Computed values

Task: estimate the r2SCAN0 result for Cd2Sn3ZnO6 (Cm).
Answer: calculated HOMO-LUMO gap 1.368 eV

Q: What does PBEsol+SOC give for $\mathrm{Zn_{Co}}$ in CoOsF$_6$ (cobalt osmium fluoride) (R-3) (1 out of 4) (remark: doubtful: the moment doesn't fit the electron count, so bands are partly filled on this k-mesh)?
A: The calculated HOMO-LUMO gap is 0.000 eV.

Q: What does hybrid DFT (HSE06) give for $\mathrm{In_{Hg}}$ (site 1 of 2) in ordered Cd$_{0.25}$Hg$_{0.75}$Te (Amm2) (1 out of 12)?
A: The calculated HOMO-LUMO gap is 0.000 eV.

Task: estimate the HSE06+D3(BJ) result for neutral $\mathrm{Te_{Sb}}$ (site 2 of 5) in ScSb$_5$Se$_3$Te$_6$ (P1) (cell size N$_{atoms}$ = 30).
Answer: calculated HOMO-LUMO gap 0.000 eV

Q: What does hybrid DFT (HSE06) give for neutral $\mathrm{V_{N}}$ in RaThN$_2$ (radium thorium nitride) (P6$_3$/mmc) (cell size N$_{atoms}$ = 32)?
A: The calculated HOMO-LUMO gap is 0.000 eV.

Task: estimate the DFT (r2SCAN) result for $\mathrm{Cd_{Ti}}$ in Ti$_3$Al (trititanium aluminide) (P6$_3$/mmc) (1 out of 18).
Answer: calculated HOMO-LUMO gap 0.000 eV

Task: estimate the HSEsol result for $\mathrm{Co_{Li}}$ (site 2 of 5) in Li$_4$WO$_5$ (lithium tungsten oxide) (P-1) (1 out of 16).
Answer: calculated HOMO-LUMO gap 1.695 eV, net spin magnetic moment per cell 2 μ_B and highest spin magnetic moment among all atomic sites 2.187 μ_B

Task: estimate the DFT-LDA result for Ga3AlN3P (Pm) (remark: doubtful: the k-points may have missed a band edge, or a crossing of bands).
Answer: calculated HOMO-LUMO gap 0.117 eV

Task: estimate the HSE06+D3(BJ) result for Sb substituting for Se (site 1 of 2) in Sn3S4Se2 (P3m1) (25% Sb).
Answer: calculated HOMO-LUMO gap 0.000 eV

Q: What does AM05 give for $\mathrm{Hf_{La}}$ in LaZnSbS (R-3m) (1 out of 8)?
A: The calculated HOMO-LUMO gap is 0.000 eV.

Task: estimate the DFT-LDA result for $\mathrm{Si_{Ge}}$ in BeGeSb$_2$ (I-42d) (1 out of 10).
Answer: calculated HOMO-LUMO gap 0.000 eV

Task: estimate the hybrid DFT (HSE06) result for $\mathrm{Ag_{Mg}}$ (site 1 of 2) in clinopyroxene magnesium metagermanate (C2/c) (1 out of 8).
Answer: calculated HOMO-LUMO gap 1.823 eV, net spin magnetic moment per cell 1 μ_B and highest spin magnetic moment among all atomic sites 0.566 μ_B

Task: estimate the DFT (PBEsol) result for In$_3$Ga$_2$As$_4$Sb (Cm).
Answer: calculated HOMO-LUMO gap 0.000 eV

Q: What does rMGGAC give for a neutral Te vacancy (site 4 of 9) in InSb5Te9 (P3m1) (45-atom cell)?
A: The calculated HOMO-LUMO gap is 0.000 eV.

Q: What does DFT-LDA give for As substituting for Se (site 3 of 3) in Si2SSe3 (Cm) (1 in 18)?
A: The calculated HOMO-LUMO gap is 0.459 eV.

Task: estimate the DFT (r2SCAN) result for $\mathrm{Zn_{Ga}}$ in AgCd$_2$GaS$_2$Se$_2$ (Pm) (1 out of 4).
Answer: calculated HOMO-LUMO gap 0.000 eV